Calculated properties

DFT (r2SCAN) predicts that the (011) surface of NaAlC2N4 in Pbcn, #60 has a surface energy γ of 0.58 J/m². r2SCAN+rVV10 predicts that the (110) surface of Zn2Pt3Ba in Cmmm, #65 has a surface energy γ of 1.37 J/m². r2SCAN+rVV10 gives the (110) surface of ordered Mg0.25Zn0.75Te in I-42m, #121 a surface energy γ of 0.44 J/m². r2SCAN+U gives the (110) surface of Ni3Pb2O8 in C2/m, #12 (non-spin-polarized) a surface energy γ of 0.84 J/m². DFT (r2SCAN) predicts that the (013) surface of Ag5Sc6 in Immm, #71 has a surface energy γ of 1.23 J/m². DFT (r2SCAN) gives the (101) surface of FeYB2 in Pnma, #62 a surface energy γ of 1.62 J/m². DFT (r2SCAN) predicts that the (100) surface of Ga3Ba3N5 in P-1, #2 has a surface energy γ of 0.60 J/m². r2SCAN+rVV10 gives the (211) surface of sulvanite-type VCu3Te4 in P-43m, #215 (remark: may be polar) a surface energy γ of 0.72 J/m².